KIr4GaAl2Ge (P4/nmm, tetragonal) / r²SCAN+rVV10 / formation energy: -0.64 eV/atom
CdZnTe2 (Pna2_1, orthorhombic), H(i) / r²SCAN, against HSE06's band edges / donor level below the CBM: 0.81 eV / depth of the deepest CTL from the closest band edge: 0.81 eV / E_A − E_V: 1.04 eV / E_f(H_i⁺, E_F = E_VBM): 1.11 eV
AgTa3O8 (Ibam, orthorhombic) / G0W0@r²SCAN / difference between the direct and fundamental band gaps (G0W0 from r2SCAN): 0.00 eV
Cs2Na2Bi2TeS3 (Pc, monoclinic) / r²SCAN+rVV10 / shear modulus: 7 GPa / elastic modulus (E): 17 GPa
ScSbO4 (P2_1/c, monoclinic) / HSE06 / theoretical minimum direct energy gap: 4.14 eV / bandgap calculated with spin–orbit coupling (SOC): 4.15 eV
Ta3Au2N2 (P6_3/mmc, hexagonal), (0001) face, slab: large / r2SCAN / energy of hydrogen adsorption with the regularized-restored SCAN (r²SCAN) functional: -0.24 eV
La4Pt6O19 (I23, cubic) / r2SCAN / maximum atomic magnetic moment μ_max: 0.13 Bohr magnetons / spontaneous magnetization: 0.06 T / magnitude of the spin polarization at the Fermi level: 99 %
Ga3RhO6 (R-3) / r2SCAN / theoretical bandgap energy: 2.36 eV
W3Ir3C2 (P-6m2, hexagonal) / r2SCAN / total magnetic moment per atom: 0.00 Bohr magnetons per atom
Cs2CaSnBr6 (P21/c) / r²SCAN+rVV10 / volume per atom: 37.0 Å^3/atom
Sc2Se2S (C2/m, monoclinic), (0 1 0) face / r2SCAN / ionization potential: 5.59 eV
YPd2Ga (P6_3/mmc, hexagonal), (11-20) face / PBEsol / work function Φ: 3.95 eV
Y4Rh3Pd9 (Pm-3m) / r2SCAN / total magnetic moment per atom: 0.00 Bohr magnetons per atom
Pd8GeS (P-4, tetragonal), (0 0 1) face / r2SCAN (remark: on (001), with the saddle 0.12 eV below the gas) / dissociative adsorption barrier of gas-phase H2 (r2SCAN): 0 eV
La5ThNbO12 (P1, triclinic) / r2SCAN / theoretical minimum direct energy gap: 4.04 eV
TbYSb2 (P4/mmm) / r2SCAN / volumetric mass density: 6.80 g/cm³ / decomposition energy (negative if stable): 0 meV/atom / total DOS at the Fermi energy: 0.11 per eV per atom